| compound | space group | system | theory | remark | surface energy σ [J/m^2] | measured |
|---|---|---|---|---|---|---|
| Li2NbBiO6 | R-3 | (11-20) surface, 10.4 Å film | r²SCAN | - | 1.09 | - |
| Cu3Ni | Pm-3m | (111) surface, 4.1 Å film | SevenNet-l3i5 (machine-learned potential) | - | 1.35 | - |
| FeSi-type chromium monosilicide (001) surface | - | 6.8 Å slab | GGA-PBE | doubtful: it includes the strain energy of another functional's geometry | 2.31 | - |
| Mo3InTe3 | P63/m | (0001) surface, 6.8 Å film | GGA-PBEsol | - | 0.92 | - |
| ordered RuGe0.5Si0.5 (100) surface | P2_1 | 19.2 Å slab | PET-OMat-S (machine-learned potential) | - | 1.78 | - |
| NiCoSi2As2 (11-20) surface | R3m | 4.1 Å slab | DFT-LDA | doubtful: it includes the strain energy of another functional's geometry | 1.13 | - |
| body-centered cubic elemental tantalum (111) surface | - | 4.7 Å slab | PET-OMAD-S (machine-learned potential) | - | 3.02 | Ta (Im-3m): mean surface energy 2.5 J/m² (at the melting point) |
| AgCd (11-20) surface | P-6m2 | 6.0 Å slab | MACE-MPA-0 (machine-learned potential) | - | 0.62 | - |
| NiPtSi2 (100) surface | Pmn2_1 | 7.0 Å slab | PET-OMAD-S (machine-learned potential) | - | 1.85 | - |
| ZrTiO4 | Pmma | (100) surface, 3.9 Å film | SevenNet-0 (machine-learned potential) | - | 0.59 | - |
| chalcopyrite silver aluminum diselenide (110) surface | I-42d | 4.2 Å slab | DFT-LDA | - | 0.44 | - |
| MoReS2Te2 | Imm2 | (110) surface, 5.0 Å film | GGA-PBE | doubtful: it includes the strain energy of another functional's geometry | 0.46 | - |
| VTaO5 (010) surface | P2_1/m | 7.5 Å slab | GGA-PBE | - | 0.48 | - |
| Ni5Ba2Ge4 (100) surface | C2/m | 16.2 Å slab | GGA-PBEsol | - | 1.08 | - |
| B2 cobalt monoaluminide (110) surface | - | 8.0 Å slab | GGA-PBE | doubtful: it includes the strain energy of another functional's geometry | 2.15 | - |
| CdCaF4 (11-20) surface | R-3m | 5.7 Å slab | GGA-PBEsol | - | 0.64 | - |
| ordered Zr0.5Ti0.5Si (100) surface | Pmn2_1 | 5.6 Å slab | PET-OMat-S (machine-learned potential) | - | 1.78 | - |
| Ni2BaAs2 (001) surface | C2/m | 11.9 Å slab | MACE-MPA-0 (machine-learned potential) | - | 0.59 | - |
| ordered Li2S0.5Se0.5 (11-20) surface | R-3m | 6.2 Å slab | GGA-PBE | - | 0.46 | - |
| Pd2CaSi2 (100) surface | I4/mmm | 8.3 Å slab | MACE-MPA-0 (machine-learned potential) | - | 1.02 | - |
| WTiCP (11-20) surface | R3m | 4.7 Å slab | GGA-PBE | doubtful: it includes the strain energy of another functional's geometry | 1.98 | - |
| PtNiAl3 | P3m1 | (11-20) surface, 6.2 Å film | WC | doubtful: it includes the strain energy of another functional's geometry | 1.81 | - |
| Ag3Mg (100) surface | I4/mmm | 10.2 Å slab | EAM (force field) | - | 0.80 | - |
| ordered In0.5Ga0.5Sb (11-20) surface | P3m1 | 8.9 Å slab | PW91 | doubtful: it includes the strain energy of another functional's geometry | 0.31 | - |